Computed values

r2SCAN+rVV10 gives YZnAsO in P4/nmm a density of 6.00 g/cm3, an E_hull (compound itself excluded from the hull) of -39 meV atom⁻¹ and an atomization energy per atom of 5.05 eV per atom.
r2SCAN predicts that LiCa2YO4 (lithium calcium yttrium oxide) in Fmmm has a density of 3.78 g/cm3 and an atomization energy per atom of 5.80 eV per atom.